First-principles data

silicon-doped tetragonal-phase Hf0.5Zr0.5O2 (P42/nmc), doping level 9.38% of cation sites, stress-free, Zr15Hf14Si3O64 SQS supercell, one configuration by DFT-HSE06 (remark: the same calculation in r2SCAN+rVV10 missed its lab check; the tetragonal cell is distorted, and is tetragonal only on average; the cell is held, and may deform if free) → mean static k value at fixed strain 37.8, smallest principal static relative permittivity, strain-clamped 18.7, intermediate principal component of the static permittivity tensor (clamped) 38.4, largest principal low-frequency dielectric constant, clamped (fixed strain) 56.3
tetragonal (P42/nmc) Hf0.5Zr0.5O2 with Sc on 6.25% of the cation sites and compensating vacancies on 1.56% of the O sites, clamped to the polar phase's (001) plane at 0% biaxial strain, in its own lowest orientation, one quasi-random Hf15Zr15Sc2O63 cell by r2SCAN+rVV10 (remark: this method missed its lab check; linear only in small fields; functionals disagree widely) → mean static k value at fixed strain 60.1, static relative permittivity perpendicular to the film plane, strain held fixed, 4-fold axis lying in the plane 78.8, smallest principal static relative permittivity, strain-clamped 18.7, intermediate principal component of the static permittivity tensor (clamped) 77.7, largest principal low-frequency dielectric constant, clamped (fixed strain) 84.0
t-phase (P42/nmc) HfO2 with La and Ce dopants on 12.5% and 6.25% of the cation sites and compensating vacancies on 3.12% of the O sublattice, stress-free, Hf26La4Ce2O62 SQS supercell, one configuration by r2SCAN+rVV10 (remark: this method missed its lab check; the tetragonal cell is distorted, and is tetragonal only on average; the cell is held, and may deform if free) → mean static k value at fixed strain 36.4, smallest principal static relative permittivity, strain-clamped 26.2, intermediate principal component of the static permittivity tensor (clamped) 27.3, largest principal low-frequency dielectric constant, clamped (fixed strain) 55.8
Ge-doped monoclinic Hf0.5Zr0.5O2 (P21/c) with 6.25% of cation sites doped and uncompensated O vacancies on 1.56% of O sites, stress-free, Hf15Zr15Ge2O63 SQS supercell, one configuration by DFT (LDA) (remark: not checked against measurements) → mean static k value at fixed strain 18.5, average high-frequency dielectric constant ε∞ 5.20, smallest principal static relative permittivity, strain-clamped 15.7, intermediate principal component of the static permittivity tensor (clamped) 19.0, largest principal low-frequency dielectric constant, clamped (fixed strain) 20.9
N-doped Pca2₁ Hf0.5Zr0.5O2 with N substituting on 3.12% of the anion sublattice and compensating O vacancies on 1.56% of O sites, stress-free, Hf16Zr16O61N2 SQS supercell, one configuration by DFT-HSE06 → mean static k value at fixed strain 22.4, static dielectric tensor component ε11 at fixed strain, with 1 along the long axis a 19.8, constant-strain static dielectric constant, b-axis component 23.6, low-frequency dielectric constant along [001], the polar axis, at constant strain 24.0
perovskite SrTiO3 with 1 In for Ti and 1 Ta for Ti in 8 formula units, lowest arrangement found, stress-free, space group P1, pseudocubic axes a ≤ b ≤ c, single domain at 0 K and fixed strain by DFT-PBEsol (remark: the same calculation in r2SCAN+rVV10 missed its lab check; a very soft mode makes the permittivity uncertain along one axis; functionals give different space groups; the cell is polar, so this may be a frozen ferroelectric's response; omits the quantum motion that keeps real SrTiO3 non-polar) → mean zero-frequency dielectric permittivity ε(0) 156, total (electronic + ionic) dielectric constant along a 224, total (electronic + ionic) dielectric constant along b 187, static εr along c 56.0
Mg-doped monoclinic ZrO2 (P21/c) with Mg on 3.12% of cation sites and charge-compensating vacancies on 1.56% of O sites, lattice-matched to the polar phase's (001) plane under -1% biaxial strain, own minimum-energy orientation, cation disorder from a single Zr31MgO63 SQS by DFT (LDA) (remark: not checked against measurements) → mean static k value at fixed strain 18.5, static ε^S33 in the film frame, long axis along the normal and twofold axis in the plane 15.7, average high-frequency dielectric constant ε∞ 5.23, smallest principal static relative permittivity, strain-clamped 15.6, intermediate principal component of the static permittivity tensor (clamped) 19.5, largest principal low-frequency dielectric constant, clamped (fixed strain) 20.3
monoclinic (P21/c) HfO2 with Ba on 6.25% of the cation sites and compensating vacancies on 3.12% of the O sites, clamped to the polar phase's (001) plane at +2% biaxial strain, in its own lowest orientation, one quasi-random Hf30Ba2O62 cell by DFT (LDA) (remark: not checked against measurements) → mean static k value at fixed strain 18.3, strain-clamped static permittivity along the film normal, with both the long axis and the twofold axis in the plane of the film 21.0, average high-frequency dielectric constant ε∞ 4.91, smallest principal static relative permittivity, strain-clamped 15.7, intermediate principal component of the static permittivity tensor (clamped) 18.1, largest principal low-frequency dielectric constant, clamped (fixed strain) 21.1
tetragonal (P42/nmc) ZrO2 with Gd on 12.5% of the cation sites and Nb on 12.5% of the cation sites, stress-free, one quasi-random Zr24Gd4Nb4O64 cell by DFT-PBEsol (remark: the same calculation in r2SCAN+rVV10 missed its lab check) → mean static k value at fixed strain 38.4, smallest principal static relative permittivity, strain-clamped 25.2, intermediate principal component of the static permittivity tensor (clamped) 43.6, largest principal low-frequency dielectric constant, clamped (fixed strain) 46.5
rutile-phase TiO2, film orientation: (001), biaxial strain: +0.5%, SG: P42/mnm, axes: ideal rutile cell, a ≤ b, T: 0 K, single domain, constant strain by DFT (LDA) (remark: the same calculation in r2SCAN+rVV10 missed its lab check; undoped rutile TiO2 comes out much too soft) → mean zero-frequency dielectric permittivity ε(0) 288, static k value in the film thickness direction 406, total (electronic + ionic) dielectric constant along a 229, total (electronic + ionic) dielectric constant along b 229, static εr along c 406
polar orthorhombic (Pca21) Hf0.5Zr0.5O2 with Gd on 6.25% of the cation sites and Ta on 6.25% of the cation sites, stress-free, one quasi-random Hf14Zr14Gd2Ta2O64 cell by DFT-HSE06 → mean static k value at fixed strain 23.6, static dielectric tensor component ε11 at fixed strain, with 1 along the long axis a 20.3, constant-strain static dielectric constant, b-axis component 25.9, low-frequency dielectric constant along [001], the polar axis, at constant strain 24.6
Bi-doped monoclinic ZrO2 (P21/c) with Bi on 12.5% of cation sites and charge-compensating vacancies on 3.12% of O sites, stress-free, Zr28Bi4O62 SQS supercell, one configuration by DFT-HSE06 → mean static k value at fixed strain 21.7, smallest principal static relative permittivity, strain-clamped 18.3, intermediate principal component of the static permittivity tensor (clamped) 22.0, largest principal low-frequency dielectric constant, clamped (fixed strain) 24.9